{"formula": "Fr2WOCl5", "sg": "No. 107", "case": "biaxially strained by +3% in the (001) plane, cell otherwise fixed", "xc": "SG4", "calculated band gap Eg [eV]": 0.00}
{"formula": "Mg2NiO3", "sg": "No. 71", "case": "-1.5% axial strain along [100] at fixed cross-section", "xc": "PBEsol+DMFT", "calculated band gap Eg [eV]": 5.05}
{"formula": "Ti2NbGe2Si4", "sg": "C222", "xc": "PBEsol", "calculated band gap Eg [eV]": 0.00}
{"formula": "LiNbO2", "sg": "P63/mmc", "xc": "HSE06", "calculated band gap Eg [eV]": 2.42}
{"formula": "HfSn2", "sg": "I4/mcm", "xc": "HSE06", "calculated band gap Eg [eV]": 0.00}
{"formula": "Na2LuScSeS3", "sg": "No. 6", "xc": "HSE06", "calculated band gap Eg [eV]": 2.71}
{"formula": "HgMn3S2Te2", "sg": "No. 160", "case": "in the unit cell of HgZn3S2Te2", "xc": "r²SCAN", "calculated band gap Eg [eV]": 0.00}
{"formula": "Ba3La4O9", "sg": "No. 146", "xc": "LDA", "calculated band gap Eg [eV]": 2.74}